Calculated properties

| Crystal | Space group | Case | Functional | Remark | Result |
|---|---|---|---|---|---|
| Ir(111), with a quarter layer of O in fcc hollows (2×2) | - | surface Ir atom (bonded to H and 9 Ir; 1.2 Å below the adsorbate-free surface's top heavy atom) beside intact adsorbed SiH2Cl2, coverage 0.98 per nm² | PBEsol ΔSCF on r2SCAN+rVV10 geometries | its lab check passed, but had no case like this; at best metastable, as a reacted form is lower | core-level Ir 4f7/2 binding energy (from the Fermi level, calibrated to one measured line) 60.36 eV; core-level Ir 4f7/2 binding-energy shift (relative to the substrate's own line) -0.45 eV |
| α-gallium mononitride | - | silicon–vacancy complex (Si$_{Ga}$–V$_{N}$), total spin moment of 1 μB in the +1 charge state and 0 μB in the 0 charge state | DD-r2SCAN + one-dimensional multiphonon theory with HSE06 coupling | the pair isn't bound at some charges; other routes probably dominate; such values missed their lab check badly, and real capture can be far faster | direct multiphonon capture cross-section at 300 K (electron capture at charge +1) 2e-16 cm² |
| corundum (aluminum(III) oxide) | - | gallium–hydrogen complex (Ga$_{Al}$–H$_{i}$), charge +1, C1 symmetry, local vibrational mode: the 3rd highest of 3, a bend or wag of H across its bond to O | PBEsol at r2SCAN's lattice | may lie within the host's longitudinal optical band | harmonic wavenumber 924 cm-1 |
| the reaction Rh(Me-amd)* + H* → Rh* + HMe-amd* on Al/Rh-terminated RhAl(110) | - | HMe-amd: N,N'-dimethylacetamidine, Me-amd: N,N'-dimethylacetamidinate | rev-vdW-DF2 | this method puts whole depositions too far uphill | reaction energy (each species adsorbed separately) 0.41 eV |
| Cu2O | Pn-3m | C on O's site, with the pure elements as reservoirs | r2SCAN with HSE06 band edges | not checked against measurements | formation energy with Fermi level in mid gap 4.79 eV; most stable charge with Fermi level in mid gap 0.00 e |
| Si–O bond cleavage in SiH$_2$(OH)–OSiH$_3$ (HSQ cluster model) by H2O in aqueous solution | - | 3 additional explicit water molecules, pure water, associative mechanism | DLPNO-CCSD(T)/CBS//B3LYP-D4 plus ωB97M-V/SMD solvation | this method missed its lab check | Gibbs energy barrier at 25 °C (largest rise from the reactants or any minimum reached first) 94.2 kJ/mol; log10 of the Eyring rate per bond in s⁻¹ (25 °C, in pure water) -3.7 |
| HMe-amd adsorbed on Si-terminated MnP-type RhSi(011) (axes b < a < c) | - | HMe-amd: N,N'-dimethylacetamidine | optB88-vdW//rev-vdW-DF2 | the same calculation in rev-vdW-DF2 missed its lab check | adsorption energy (negative if bound) -2.13 eV; formation energy (against CH4(g), NH3(g) and H2(g)) 2.36 eV |
| AlMe2(OiPr) adsorbed on fluorinated β-Ga2O3(010), with 2.9 terminal F and 8.7 bridging F per nm² | - | coverage 0.73 per nm², reacted: split into AlC4H10O (on F and Ga) and CH3 (on Ga), 1 Al-C bond opened | ωB97M-V//r2SCAN+rVV10 | not checked against measurements; counts from the monomer, though the vapour can be largely dimers; the surface is metastable, as it has a lower form; other products may be lower | reactive adsorption energy from the gas (negative if exothermic) -4.23 eV |
| low-density amorphous InGaZnO$_4$ (4.75 g/cm³) | - | In atom (with a share of the trapped electrons; neighbours O at 2.11, 2.11 and 2.17 Å; nearest metal Ga at 2.68 Å; 1.59 Å from the defect) at an O vacancy (charge 0; the missing O was bonded to 1 In and 2 Ga; nearest metals In at 1.6 Å, Ga at 1.6 Å, Ga at 2.5 Å, Ga at 3.3 Å and Ga at 3.6 Å) | DFT (r2SCAN) | a learned potential made the glass; includes a lasting rearrangement of the glass | gain of s electrons in the atom's sphere (relative to the same atom without the defect) 0.13 |
| CH$_3$CH$_2$I* on Ru(0001) at an EtCp precoverage of 1.9 nm⁻² | - | A = 1.59 nm² | optB88-vdW//rev-vdW-DF2 | the same calculation in rev-vdW-DF2 missed its lab check on clean surfaces | adsorption energy (negative if bound) -1.28 eV |
| fifth transition state in the aqueous cleavage of the Si-N bond of Si(CH3)(NH2)2-NHSiH3 (a cluster model of SiCN) by H3PO4 | - | 3 further explicit waters, etchant at 1 mol/L, associative path; at this point: Si-N breaks | ωB97M-V/SMD//B3LYP-D4 | - | Si-N Wiberg bond order (bond to the leaving group) 0.08; intrinsic atomic orbital charge on the central Si 1.74 e; intrinsic atomic orbital charge on the leaving N -1.02 e |
| Re segregant at the Ta-terminated Mo(110)/WC-type TaN(0001) coincidence interface | - | one impurity atom per 1.05 nm², near-coincidence match of 15:14 surface cells, in-plane rotation 0.4°, misfit accommodated by straining TaN 1.4% and -0.7% | DFT (r2SCAN) | not checked against measurements; an idealized interface, with no sites tried inside the TaN; the host has moments that may be an artifact | free-surface segregation energy from a substitutional site in bulk Mo (negative if bound) (solute on the TaN fracture surface) 0.67 eV |
| indium gallium oxide (amorphous, 1 In per 2 Ga) | - | Ga atom (bonded to 4 O; 3.74 Å from the defect) at an O vacancy (charge +2; the missing O was bonded to 4 In; nearest metals In at 2.0 Å, In at 2.2 Å, In at 2.5 Å, Ga at 3.2 Å and In at 3.5 Å) | DFT (r2SCAN) | such values missed their lab check; a learned potential made the glass; includes a lasting rearrangement of the glass | quadrupole coupling C_Q of ⁷¹Ga 17.0 MHz; field-gradient asymmetry η 0.81 |
| AuCu3-type MgPd$_3$ | - | (111) surface orientation, in-plane transport direction orthogonal to [10$\bar{1}$], no grain boundaries, purely diffuse surface scattering | r2SCAN + a Boltzmann size-effect model | not checked against measurements; its bulk resistivity comes from a calculation that missed its lab check | thin-film resistivity at 295 K (5 nm thick) 18.5 μΩ cm; thin-film resistivity at 295 K (10 nm thick) 13.6 μΩ cm; thin-film resistivity at 295 K (20 nm thick) 11.0 μΩ cm |
| N on O's site in a stack of amorphous ZrO$_2$ between Pt(111) electrodes | - | mixed Pt/Zr site (1 Pt, 3 Zr), 1.0 Å from the electrode's outermost plane at interface 1, 9.9×10¹³ cm⁻² | DFT (r2SCAN) | one site in one model; the defect moves or rebonds away from this site | number of Bader electrons that the electrode gains from the defect 0.07; length of the N atom's shortest bond, to Pt 1.96 Å; Bader charge of the N atom -0.91 e |
| Si(100)-(2×1), with one H on each dimer atom | - | band of the twist of CH2 bonded to C and Si (mixed with the rock of CH3 bonded to C; the higher in wavenumber of 2 such; one mode per cell) at the reacting site after the step Si-H* + Si(nPr)Cl3 → Si-Si(nPr)Cl2* + HCl, 1.2 nm² cell | rev-vdW-DF2 | not checked against measurements; the product may have lower forms | infrared intensity (per cell, field normal to the surface) 1.1 km/mol |